When the reaction [C4H10Si]H* + Ru(EtCp)2 → [C4H10Si]Ru(EtCp)* + EtCpH (Ru(EtCp)2 = bis(ethylcyclopentadienyl)ruthenium) at a full inhibitor layer of butylsilane (bound by SiH3(nBu) → SiC4H11* + ½ H2; 6.1 per nm²) on clean Cu(111) surface (1.48 nm² slab cell, gas phase at 10 Pa) is calculated with transition-state theory on rev-vdW-DF2//r2SCAN+rVV10 (remark: not checked against measurements; from a constrained structure, not a true saddle; with estimated vibrations), the log10 of the rate constant of the reaction from the adsorbed state in s⁻¹ (250 °C) is -83.7.

We ran r2SCAN+rVV10 on (benzene)(1,3-cyclohexadiene)ruthenium adsorbed on bare TaN(100) (cubic, distorted) (1.54 nm² surface unit cell) (remark: a structure isn't fully relaxed; crowded by its periodic images; the adsorbed molecule has a nearly broken bond; the ideal slab's distortion is peculiar to this cell) and found that its shortest distance from the molecule's C to the surface's Ta is 2.18 Å, its shortest distance from the molecule's Ru to the surface's N is 2.04 Å, its elongation of the molecule's most stretched Ru-C bond on adsorption is 127 % and its net Bader charge of the adsorbed molecule is -1.98 e.

When the reaction [C4H9S]* + MoO2Cl2 → Cl* + [C4H9S]MoO2Cl at a full inhibitor layer of butanethiol (bound by BuSH + NH2* → C4H9S* + NH3; 3.4 per nm²), less one molecule per cell, on Si(100)-2×1 fully covered by H–Si–Si–NH2 dimers with the same orientation along the row (1.18 nm² slab cell, gas phase at 10 Pa) is calculated with transition-state theory on rev-vdW-DF2//r2SCAN+rVV10 (remark: not checked against measurements; with estimated vibrations), the log10 of the rate constant of the reaction from the adsorbed state in s⁻¹ (400 °C) is 1.3.

When H2O adsorbed on a full inhibitor layer of diethyl sulfide (bound by Et2S → C2H5S* + C2H5*; 2.7 per nm²) on clean W(110) surface (1.48 nm² surface unit cell) is calculated with transition-state theory on r2SCAN+rVV10 (remark: this method missed its lab check on layers' densities and losses; the reference surface relaxed to a lower form), the Arrhenius activation energy of molecular desorption (250 °C) is 0.30 eV, the log10 of the prefactor of molecular desorption in s⁻¹ (250 °C) is 15.2, the log10 of the rate constant of molecular desorption in s⁻¹ (150 °C) is 11.6, the log10 of the rate constant of molecular desorption in s⁻¹ (250 °C) is 12.3, the log10 of the rate constant of molecular desorption in s⁻¹ (350 °C) is 12.8 and the log10 of the rate constant of molecular desorption in s⁻¹ (450 °C) is 13.1.